| compound | system | method | remark | σxx of the identically strained bulk (x ∥ 4.96 Å in-plane lattice vector, tensile > 0) [GPa] | in-plane stress σ orthogonal to the 4.96 Å cell vector (bulk reference at the same strain, + tensile, − compressive) [GPa] | magnitude of the in-plane shear stress along the 4.96 Å cell edge in the bulk crystal at the same strain [GPa] |
|---|---|---|---|---|---|---|
| free-standing (001) slab of polar orthorhombic (Pca21) Hf0.5Zr0.5O2 with 6 cation layers | polar axis c, Hf and Zr in alternate planes, at -1.5% biaxial strain, bare, faces named by its polarization as cut | r2SCAN+rVV10 | not checked against measurements | -7.48 | -7.88 | 0.11 |